First-principles data

- oxidative addition reaction CuCl + HI → CuHClI in the gas phase: transition-state theory with Eckart tunneling on ωB97M-V//ωB97X-D3(BJ) (remark: this method missed its lab check on rates; needs a change of spin, so may be far slower; may be far slower at low pressure; a path in another spin may be far faster) log10 of the rate constant in cm³ molecule⁻¹ s⁻¹ (100 °C, triplet path, high-pressure limit) -44.3, log10 of the rate constant in cm³ molecule⁻¹ s⁻¹ (200 °C, triplet path, high-pressure limit) -37.2, log10 of the rate constant in cm³ molecule⁻¹ s⁻¹ (300 °C, triplet path, high-pressure limit) -32.6, log10 of the rate constant in cm³ molecule⁻¹ s⁻¹ (400 °C, triplet path, high-pressure limit) -29.4
- H3O⁺-assisted cleavage of the Si–O bond by HF in water for the Si(OSiH3)2(OCH3)-OSiH3 cluster model of SiO2, with 3 extra water molecules treated explicitly, 1 mol L⁻¹ preassembled etchant, via an associative pathway: PBE0-D3(BJ)/SMD//B3LYP-D4 (remark: this method missed its lab check; the change with temperature is unreliable) log10 of the Eyring rate per bond in s⁻¹ (80 °C, 1 mol/L of preassociated etchant) 0.8
- B-doped tetragonal (P42/nmc) ZrO2 with B on 6.25% of cation sites and compensating vacancies on 1.56% of O sites, unstressed, disorder represented by a single Zr30B2O63 quasirandom cell: r2SCAN+rVV10 (remark: the tetragonal cell is distorted, and is tetragonal only on average) mean Bader charge of B 2.43 e, mean Bader charge of Zr 2.70 e, mean Bader charge of O -1.36 e
- the aqueous cleavage of the Si-N bond of Si(NH2)3-N(SiH3)2 (a cluster model of silicon nitride) by water (helped by HF), 3 further explicit waters, etchant at 1 mol/L, associative path: r2SCAN-D4/SMD//B3LYP-D4 (remark: this method missed its lab check) Gibbs energy of the third intermediate relative to the separated reactants (adduct, 25 °C) -69.8 kJ/mol, Gibbs energy of the fourth transition state relative to the separated reactants (Si-O forms, 25 °C) 5.2 kJ/mol, Gibbs energy of the fourth intermediate relative to the separated reactants (adduct, 25 °C) -17.6 kJ/mol, Gibbs energy of the fifth transition state relative to the separated reactants (2 H transfers, 25 °C) -18.4 kJ/mol, Gibbs energy of the fifth intermediate relative to the separated reactants (adduct, 25 °C) -82.0 kJ/mol, Gibbs energy of the sixth transition state relative to the separated reactants (2 H transfers, 25 °C) -0.4 kJ/mol
- oxygen vacancy in amorphous indium–gallium oxide (In:Ga atomic ratio 2:1), 180-atom model no. 4, EF = E_CBM, chemical potential from ½O2: DFT-r2SCAN (remark: a learned potential made the glass; not checked against measurements) lowest formation energy plus long-range migration barrier (charge +2) 2.94 eV
- amorphous In-Ga-Zn oxide (In:Ga:Zn = 2:1:1), O atom (bonded to 3 In; 3.49 Å from the defect) at interstitial H (charge +1; as a hydroxyl; nearest metals Ga at 2.3 Å, Zn at 2.5 Å, In at 2.7 Å, Ga at 2.7 Å and Zn at 2.8 Å): HSE06 on r2SCAN geometries (remark: such values missed their lab check; a learned potential made the glass) quadrupole coupling C_Q of ¹⁷O 4.89 MHz
- fcc Rh(100) with a thin melt-quenched TaN overlayer, 43 atoms/nm² layer, averaged over 2 samples, 116 Å² surface cell: DFT-r2SCAN (remark: a learned potential made the layer) mean Rh-Ta bond length between added atoms and the substrate 2.80 Å
- WC-type tantalum mononitride, diffusion of the O_N-Vac_N complex, path: the lowest for long-range travel within one plane: RPBE (remark: a rival form or path lies close; not checked against measurements) migration volume (positive if pressure raises the barrier) 2.8 Å³, slope of the migration barrier with tensile biaxial strain in the (001) plane -96 meV/%, slope of the migration barrier with tensile strain under uniaxial stress along [100] (minimum over orientations) -69 meV/%, slope of the migration barrier with tensile strain under uniaxial stress along [100] (maximum over orientations) 37 meV/%
- pristine Cu(111), surface Cu atom (bonded to 9 Cu, and to S of the adsorbate; 0.1 Å above the adsorbate-free surface's top heavy atom) beside intact adsorbed BuSH, surface coverage 1.14 nm⁻²: RPBE ΔSCF on r2SCAN+rVV10 geometries (remark: its lab check passed, but had no case like this) core-level Cu 2p3/2 binding energy (from the Fermi level, calibrated to one measured line) 932.79 eV, core-level Cu 2p3/2 binding-energy shift (relative to the substrate's own line) -0.02 eV
- amorphous SiO2 surface with OH at an areal density of 4.1 nm⁻², Cl atom (in Cl5Si2; bonded to Si; one of 5 alike) of the adsorbed product of the step O-H* + Si2Cl6 → O-Si(SiCl3)Cl2* + HCl (SiCl3 = trichlorosilyl), surface coverage 0.69 nm⁻²: r2SCAN+rVV10 (remark: one small patch, and a learned potential made the glass; the surface is metastable, as it has a lower form; the product may have lower forms) bond length Cl-Si 2.03 Å, height above the adsorbate-free surface's top heavy atom 0.6 Å
- a-Si3N4 slab terminated by NH2 (4.3 nm⁻²) and NH (4.3 nm⁻²), H2O adsorbed on a full inhibitor layer of trichloro(propyl)silane (bound by Si(nPr)Cl3 + H* → SiC3H7Cl2* + HCl; 2.6 per nm²), 1.16 nm² periodic slab model: r2SCAN+rVV10 (remark: one patch of a glass that a learned potential made; the slab has a lower form) change in the cell's dipole moment on adsorption (positive if its positive end points outward) -0.15 e Å, zero-point correction to the adsorption energy 0.07 eV, harmonic entropy of adsorption (250 °C, 1 bar) -124 J/(mol K)
- wurtzite-structure GaN with 16.7% of its cation sites occupied by Y, (0001) film, εxx = εyy = -3%, single SQS cell (Ga40Y8N48): r2SCAN+rVV10 volume per cation site 23.61 Å³, c/a ratio 1.686, mean internal parameter u 0.3714, mean in-plane stress (positive if tensile) -10.8 GPa
- dimer-reconstructed (100) face of Si0.5Ge0.5 with OH bound to each dimer's silicon atom and H to its germanium partner, alternating sides along the row, etch step (*Ge)2(*GeH)Si(OH) + HF(g) + H2O(g) → (*Ge)2(*GeH)SiF + H2O(g) + H2O(g) (HF replacing OH, with H2O as the proton's relay), Si site with initial bond lengths Si-O 1.66 Å and Si-Ge 2.39, 2.39, 2.46 Å, breaking the 1.66 Å bond, 1.22 nm² cell: HSE06-D3(BJ)//r2SCAN+rVV10 with a ωB97M-V cluster correction (remark: not checked against measurements; one random arrangement of the alloy) co-adsorption energy of both molecules before reaction (negative if bound) -1.15 eV, reaction energy (from the separated reactants to the separated products) -0.36 eV, reaction energy (from the separated reactants to the adsorbed products, before desorption) -1.16 eV, desorption energy of both gaseous products 0.80 eV
- In on Si's site with added H near the interface of HfO2/SiO2 on Si0.75Ge0.25(001) strained to Si, 3.0 Å below interface 1 on the Si0.75Ge0.25 side, top SiO2/Si0.75Ge0.25(001) interface: HISS (remark: one site in one model; not checked against measurements) passivation reaction energy (negative if exothermic) exchanging atoms with H2 molecules (Fermi level at mid-gap of Si0.75Ge0.25) 0.31 eV
- amorphous indium-gallium oxide (1:1 In:Ga), In atom (bonded to 7 O; 3.31 Å from the defect) at an O vacancy (charge +2; the missing O was bonded to 3 In; nearest metals In at 1.9 Å, In at 2.3 Å, In at 2.4 Å, In at 3.1 Å and Ga at 3.2 Å): LAK on r2SCAN geometries (remark: such values missed their lab check, which had only other elements; a learned potential made the glass) quadrupole coupling C_Q of ¹¹⁵In -117 MHz
- pristine Mo(110), surface Mo atom (bonded to H and 10 Mo, and to Si of the adsorbate; 0.1 Å above the adsorbate-free surface's top heavy atom; one of 2 alike) beside intact adsorbed SiH3(NiPr2), surface coverage 0.89 nm⁻²: r2SCAN on r2SCAN+rVV10 geometries (remark: at best metastable, as a reacted form is lower) Bader charge of Mo (ground state) 0.13 e, Bader charge of Mo (with the core hole, counting its charge) -0.35 e
- wurtzite aluminum nitride in #186, Si_Al, net charge +1 e: DFT-r2SCAN on-site force constant of Si (softest direction) 30.2 eV/Å², on-site force constant of Si (intermediate direction) 31.9 eV/Å², on-site force constant of Si (stiffest direction) 31.9 eV/Å²
- interstitial hydrogen near the interface between amorphous Al2O3 and bixbyite In2O3(001), host a-Al2O3, depth from interface 2: 4.9 Å, bonded neighbors: 1 O at q = +1, 2 Al at q = -1: DFT-HSE06 (remark: one site in one model; one charge is only metastable; this method missed its lab check; includes rebonding) mass-weighted displacement ΔQ between the charge states (+1/-1) 11.7 amu^½ Å
- dissociation of gaseous Si(NCO) into Si and NCO: ωB97M-V//ωB97X-D3(BJ) (remark: not checked against measurements) bond dissociation energy at 0 K 4.71 eV
- Ni2SbTe2 in #194, r2SCAN-relaxed structure: HSE06 + Boltzmann transport with a constant mean free path (remark: not checked against measurements; without dispersion, so weakly bound layers or chains may lie too far apart) transverse orbital magnetoresistance Δρ/ρ (averaged over three axes, with field times mean free path at 100 T nm) 1.6 %, transverse orbital magnetoresistance Δρ/ρ (averaged over three axes, with field times mean free path at 1000 T nm) 47 %, longitudinal orbital magnetoresistance Δρ/ρ (averaged over three axes, with field times mean free path at 100 T nm) 0.44 %, longitudinal orbital magnetoresistance Δρ/ρ (averaged over three axes, with field times mean free path at 1000 T nm) 5.8 %
- gaseous HfH3(SH), name: trihydrido(sulfanyl)hafnium: ωB97M-V//ωB97X-D3(BJ) (remark: not checked against measurements) vertical ionization energy 10.49 eV, adiabatic ionization energy (the cation is rearranged) 8.91 eV, vertical electron affinity 0.44 eV, adiabatic electron affinity 0.76 eV, anion vertical detachment energy 1.12 eV
- the reaction SiHF3* → SiF3* + H* on Si-terminated MnP-type RhSi(011) (axes b < a < c): rev-vdW-DF2 (remark: the saddle is mainly another motion than the bond's breaking) Si-H distance in the transition state (breaking bond) 1.52 Å, magnitude of the transition state's imaginary frequency (rigid slab) 30 cm-1, net Bader charge on the adsorbate in the transition state -0.07 e, zero-point correction to the forward barrier -0.01 eV
- solid Zr(C14H25N2)2(NEt2)2 (C14H25N2 has SMILES CC(=NC1CCCCC1)[N-]C1CCCCC1), molecular crystal in the P21/c structure, primitive cell of 4 formula units: r2SCAN-D4//rev-vdW-DF2 (remark: the same calculation in rev-vdW-DF2 missed its lab check on differences between like compounds) static sublimation energy (no vibrations) 159.0 kJ/mol, sublimation enthalpy at 298 K (estimated as the static energy minus 2RT) 154.1 kJ/mol, D4 dispersion part of the static sublimation energy 120.2 kJ/mol
- hafnium mononitride (HfN) in #225, O_i, p(H2O) = p(H2) = 1 bar, assuming no compound formation: r2SCAN+rVV10 on rescaled r2SCAN geometries (remark: not checked against measurements) log10 of the solubility in O atoms per host atom (100 °C) -22.3, log10 of the solubility in O atoms per host atom (400 °C) -13.5, log10 of the solubility in O atoms per host atom (800 °C) -9.3